First-principles data

P42/nmc tetragonal ZrO2:(Ta,N), Ta on 6.25% of cation sites, N on 3.12% of anion sites, cell and ions relaxed to zero stress, single Zr30Ta2O62N2 SQS cell by PBEsol (remark: not checked against measurements) => longest pseudocubic lattice parameter 5.186 Å